## Hf3CBi2N (R3m, rhombohedral)
r2SCAN meta-GGA results
formation enthalpy: -0.94 eV per atom

## Sc2HfO5 (Cmc2_1, orthorhombic)
r2SCAN meta-GGA results
formation enthalpy: -3.84 eV per atom

## Na14Cd3Sb4O20 (P1)
r2SCAN meta-GGA results
deinsertion voltage for the most easily removed sodium atom: 1.79 V
decrease in cell volume on removing the least strongly bound Na atom: 11.4 Å³
binding energy E_b of the least strongly bound sodium atom: 1.79 eV
M_tot(cell with one Na atom removed) − M_tot(pristine cell): 1 Bohr magnetons
potential at which sodium deinsertion begins: 1.79 V

## Ca4Al2Sb2Se3 (R-3m)
r2SCANh results
calculated direct gap E_g^dir: 2.42 eV
calculated band-gap energy (incl. SOC): 1.24 eV
calculated density: 3.86 g/cc
E_compound − E_competing phases: 25 meV/atom

## Hf3TiO8 (P-1, triclinic)
r2SCAN meta-GGA results
volume: 11.2 Å³/atom

## Mg3Pt7Au4 (Cmmm)
r2SCAN meta-GGA results
K_0: 177 GPa

## (100)-oriented La4NiBi2 surface (I-42d, tetragonal), spin-unpolarized
DFT (PBEsol) results
surface energy σ: 0.83 J/m²

## (112)-oriented Ac6AgS4 surface (I4/mmm, tetragonal)
r2SCAN+rVV10 results
surface energy σ: 0.78 J/m²